First-principles data

With rev-vdW-DF2, we obtain for the step Rh(acac)3* → Rh(CH3C(O)CHC(CH2)O)(acac)2* + H* on the (111) face of rhodium precovered by 3.2 C2H5 adsorbates per nm² (1.57 nm² cell, acac: acetylacetonate) (remark: this method missed its lab check on clean surfaces' barriers) a barrier height from the adsorbed reactant to the transition state of 0.51 eV and a ΔΔE_TS (covered − clean, each vs. gas phase) of 0.91 eV. With RPBE//rev-vdW-DF2, we obtain for the reaction Ru(CH2CHCHCH2)(PhEt)* → Ru(cyclo[C(CH2CH2)CHCHCHCHCH])(CH2CHCHCH2)* + H* on Ru(10-15) precovered with 1.2 PhEt per nm² (1.69 nm² cell, PhEt: ethylbenzene) (remark: an adsorbate's ring lies on the surface, and has nearly left its metal; the barrier may be too high, as the path starts above the reactants' lowest state) a barrier height from the adsorbed reactant to the transition state of 1.61 eV. With r2SCAN+rVV10//rev-vdW-DF2, we obtain for scission of surface-bound Ir(CH2CH)(C2H4) into surface-bound Ir(C2H4) and CH2CH on Ir(100) (remark: the same calculation in rev-vdW-DF2 missed its lab check) a barrier height from the adsorbed reactant to the transition state of 0.22 eV. With rev-vdW-DF2, we obtain for the reaction MoO2(acac)2* → MoO2(CH3C(O)CHC(CH2)O)(acac)* + H* on Mo(321) precovered with 9.0 NH per nm² (1.67 nm² cell, acac: acetylacetonate) (remark: this method missed its lab check on clean surfaces' barriers; the layer rearranges into a higher form than its reference, and a lower one may exist; the search may have missed a lower arrangement of the layer) a barrier height from the adsorbed reactant to the transition state of 0.46 eV and an apparent activation energy relative to the gas-phase reactant of -3.34 eV. Calculations on the reaction SiHCl3* → SiHCl2* + Cl* on Ni/Si-terminated NiSi(111) precovered with 7.8 Ni per nm² (1.16 nm² cell) with r2SCAN+rVV10//rev-vdW-DF2 (remark: the same calculation in rev-vdW-DF2 missed its lab check on clean surfaces' barriers; an adsorbed state may be short-lived; it may split as it lands; only an estimate, as no saddle converged) yield a barrier height from the adsorbed reactant to the transition state of 0.17 eV. With optB88-vdW//rev-vdW-DF2, we obtain for the Ru(C2H4)F4* fragmentation step giving RuF4* + C2H4* on a RuAl(110) slab with an Al/Ru mixed termination (remark: the same calculation in rev-vdW-DF2 missed its lab check; only an estimate, as no saddle converged) a barrier height from the adsorbed reactant to the transition state of 0.61 eV. Calculations on the reaction Al(CH3CH(CH2)CH3)2(CH2CHCH2)* → Al(CH3CH(CH2)CH3)2* + CH2CHCH2* on Al-terminated NiAl(100) with RPBE//rev-vdW-DF2 (remark: the top lies below the separated reactants or products) yield a barrier height from the adsorbed reactant to the transition state of -0.04 eV and an apparent activation energy relative to the gas-phase reactant of -1.17 eV.